Computed values

PBEsol+D3 gives Mg3Si2GeP6 (C2) a calculated electronic band gap of 0.42 eV.
TPSS predicts that Cu2ZnPbS4 (Ama2) has an electronic DOS in a window of about ±0.4 eV centered on the Fermi energy of 0.446 states/eV per atom.
HSE06@PBE gives α-B2O3 (P3121) (started as P3121) a calculated smallest valence-to-conduction band gap at the same k-point of 8.789 eV.
HISS gives SrTiO3 (R-3c) (remark: doubtful) a calculated smallest valence-to-conduction band gap at the same k-point of 4.126 eV. Experiment gives SrTiO3 (cubic perovskite) a smallest direct gap of 3.75 eV (Γ-Γ).